Computed values

clean (111) surface of platinum, surface Pt atom (bonded to 9 Pt, and to Hf of the adsorbate; level with the adsorbate-free surface's top heavy atom; one of 3 alike) beside the adsorbed product of the step HfCl4 → HfCl3* + Cl*, surface coverage 0.94 nm⁻² | RPBE ΔSCF on r²SCAN+rVV10 geometries (remark: its lab check passed, but had no case like this; the program warned about the relaxation's electronic state; the product may have lower forms) | BE(Pt 4f7/2) relative to the Fermi edge with single-line experimental calibration 71.02 eV | ΔBE(Pt 4f7/2) vs. the substrate peak -0.04 eV
bare Ru(0001), Pt atom (in C9H15Pt; bonded to 8 C) of the adsorbed product of the step Pt(MeCp)Me3 → C9H15Pt* + H* (Pt(MeCp)Me3 dissociates at a C-H bond of the ring's methyl), coverage 0.99 per nm² | r²SCAN ΔSCF on r²SCAN+rVV10 geometries (remark: its lab check passed, but had no case like this; its calibration, in a metal, may not carry over; the product may have lower forms; a charge-transfer final state, so the main line may lie higher; less sure for a transition metal in a compound) | BE(Pt 4f7/2) relative to the Fermi edge with single-line experimental calibration 73.61 eV